First-principles data

Task: estimate the r2SCAN+rVV10, against HSE06's band edges result for P on S's site in PdGeS3 (space group C2/m).
Answer: defect donor level below the conduction band edge 1.88 eV, acceptor level position above Ev 1.20 eV and deepest defect level measured from the nearest band edge 1.03 eV

Task: estimate the r2SCAN+rVV10, against HSE06's band edges result for Bi-site Zn in Bi2OSe2 (space group P4/nmm, #129).
Answer: defect donor level below the conduction band edge 0.98 eV, acceptor level position above Ev 0.12 eV and deepest defect level measured from the nearest band edge 0.12 eV

Task: estimate the r2SCAN, against HSE06's band edges result for Mo-site Os in Ba7Sr5Mo4N16 (space group P21, #4).
Answer: defect donor level below the conduction band edge 0.84 eV, acceptor level position above Ev 2.87 eV and deepest defect level measured from the nearest band edge 1.35 eV

Q: What does r2SCAN, against HSE06's band edges give for interstitial H in RbZn4(BO3)3 (space group P2/c)?
A: The defect donor level below the conduction band edge is 1.22 eV, the deepest defect level measured from the nearest band edge is 1.22 eV, the acceptor level position above Ev is 3.55 eV and the defect formation energy of the +1 hydrogen interstitial at the valence band edge with respect to gaseous H2 is -1.77 eV.

Q: What does r2SCAN, against HSE06's band edges give for As in an interstitial position in ordered Ga1.5Al0.5O3 (space group P-1, #2)?
A: The defect donor level below the conduction band edge is 1.28 eV, the acceptor level position above Ev is 3.95 eV and the deepest defect level measured from the nearest band edge is 2.02 eV.

Task: estimate the r2SCAN+rVV10, against HSE06's band edges result for interstitial Na in BaSn2S3 (space group P21/m).
Answer: defect donor level below the conduction band edge 0.29 eV, acceptor level position above Ev 1.59 eV and deepest defect level measured from the nearest band edge 0.29 eV

Task: estimate the r2SCAN, against HSE06's band edges result for Tl on Zn's site in Zn3BeSe4 (space group P-43m).
Answer: defect donor level below the conduction band edge 1.12 eV, acceptor level position above Ev 2.30 eV and deepest defect level measured from the nearest band edge 1.12 eV

Task: estimate the r2SCAN, against HSE06's band edges result for interstitial Fe in 3C-SiC (space group F-43m).
Answer: defect donor level below the conduction band edge 0.77 eV and deepest defect level measured from the nearest band edge 0.82 eV